Crystal & Symmetry & Theory & Formation enthalpy [eV per atom] \\
\hline
NiPd2Sn4 & R-3m & r2SCAN meta-GGA & -0.31 \\